Simulation summary

DFT (PBEsol) predicts that a film, in (010) orientation, of Fe5Ni (≈15-Å-thick layer, film plane {110} in the underlying cubic frame) (remark: not the ground state; doubtful) has a lattice constant a of 4.180 Å, a lattice constant b of 4.189 Å, a mean distance to the nearest neighbour of 2.405 Å and a height between the outermost atoms of 13.43 Å.
DFT (LDA) gives FePd3Cu(100) (Cmcm, orthorhombic) (d_slab = 5.8 Å) a work function of 5.1 eV.